1. double perovskite NaSm2IrO6: r2SCAN non-4f contribution to the total magnetic moment 0.00 μB per formula unit
2. Pr2Fe2O3Se2 (I4/mmm, tetragonal): r2SCAN non-4f contribution to the total magnetic moment 0.00 μB per formula unit
3. Dy3BeCrS7 (P6_3, hexagonal): r2SCAN non-4f contribution to the total magnetic moment 0.00 μB per formula unit
4. Pr7BBr12 (R-3, rhombohedral): r2SCAN+rVV10 non-4f contribution to the total magnetic moment 2.07 μB per formula unit, magnetic polarization J with 4f moments omitted 0.037 T, degree of spin polarisation at the Fermi energy in per cent (4f moments omitted) 10
5. Rb3Tm3NpS8 (R-3m, rhombohedral): r2SCAN+rVV10 non-4f contribution to the total magnetic moment 3 μB per formula unit, magnetic polarization J with 4f moments omitted 0.084 T
6. Sm2Ru2O7 (Fd-3m, cubic): r2SCAN non-4f contribution to the total magnetic moment 0.00 μB per formula unit
7. PrMn7O12 (R-3, rhombohedral): r2SCAN+U (remark: 4f levels left out) non-4f contribution to the total magnetic moment 28.00 μB per formula unit, magnetic polarization J with 4f moments omitted 1.56 T, degree of spin polarisation at the Fermi energy in per cent (4f moments omitted) 100
8. Cs3Tm3NpS8 (R-3m, rhombohedral): r2SCAN+rVV10 non-4f contribution to the total magnetic moment 0.00 μB per formula unit